Computed values

alpha-quartz SiO2 [P3221], interstitial Ag, charge +1, atom: Ag with 6 O at 2.23 to 2.61 Å, part of the defect | r2SCAN ΔSCF (remark: such values missed their lab check, which had only other elements) | Ag 3d BE shift due to initial-state effects, relative to the Ag-on-Si defect at q = -1: -1.69 eV